Calculated properties

Formula & Symmetry & System & experimental value & Theory & Energy of formation [eV/atom] \\
\hline
Na2TiTeO6 & R3 & - & - & DFT-HSE06 & -1.99 \\
LiFeP$_2$O$_7$ & #5 & - & - & PBE+U & -2.39 \\
AgPS$_3$ & #12 & - & - & HSEsol & -0.24 \\
KLi$_4$Br$_5$ & #9 & - & - & DFT-r2SCAN & -1.75 \\
TiW$_2$Re$_2$C$_4$ & #166 & nonmagnetic calculation & - & DFT-r2SCAN & -0.20 \\
Li$_9$BN$_4$ & #12 & - & - & DFT-HSE06 & -0.55 \\
RbOCN & #160 & - & - & DFT-r2SCAN & -1.06 \\
K$_6$(CO$_3$)$_2$(O$_2$) & #1 & - & - & DFT-r2SCAN & -1.70 \\
brownmillerite Sr$_2$Fe$_2$O$_5$ & #46 & - & formation enthalpy -509.6 kcal/mol (298 K) & DFT-r2SCAN & -2.39 \\
CuAuI4 & P42/mcm & - & - & DFT-HSE06 & -0.18 \\
tetragonal KO$_2$ & #139 & - & formation enthalpy -284.9 kJ/mol (298.15 K) & DFT-r2SCAN & -0.93 \\
KBaP$_5$ & #44 & - & - & r2SCAN+rVV10 & -0.51 \\
LiInSe$_2$ & #72 & - & - & r2SCAN+rVV10 & -0.92 \\
Ba$_2$AsCl & #62 & - & - & DFT-r2SCAN & -1.99 \\
Cr5MnB4 & P4/m & - & - & DFT-PBE & -0.44 \\
EuNbO4 & I41/a & - & - & DFT-HSE06 & -3.00 \\